[r²SCAN + Kubo-Greenwood on PBEsol geometries] orthorhombic titanium disilicide (Fddd), randomly distributed substitutional P on Si sites, 11.9 defects per 100 lattice sites, i.e. 18% of the Si sublattice, static lattice, directionally averaged (remark: not checked against measurements; over 15% unsure, as the sampled cells differ; the extrapolation to zero broadening is over 20% unsure): residual resistivity = 16.3 μΩ cm, residual resistivity per defect concentration = 1.4 μΩ cm per % of sites
[HSE06 on r²SCAN+rVV10 geometries] wurtzite AlN doped with 41.7% Y on the cation sites, zero stress, one Al28Y20N48 special quasirandom structure (SQS) (remark: this method missed its lab check): calculated band gap (counting any defect levels) = 3.60 eV